Computed values

Within DD-PBE0, O interstitial defect in a low-density amorphous InGaZnO<sub>4</sub> network (5.53 g cm⁻³) (mean value over the sites) (remark: a learned potential made the glass; not checked against measurements, and a related check on crystals missed) is found to have a (2-/0) level's depth below the conduction band minimum of 1.57 eV and a (2-/0) level relative to the valence band maximum of 2.05 eV.